{"compound": "Nb", "system": "diffusion of Nb-site Ru via Nb vacancies, path: the lowest for long-range travel", "method": "PBEsol", "remark": "this method makes the host too soft in shear; a loosely converged saddle; an unconfirmed saddle; this method missed its lab check", "slope of the migration barrier with tensile biaxial strain in the (110) plane (minimum over orientations) [meV/%]": -44, "slope of the migration barrier with tensile biaxial strain in the (110) plane (maximum over orientations) [meV/%]": 34, "slope of the migration barrier with tensile strain under uniaxial stress along [100] [meV/%]": -3}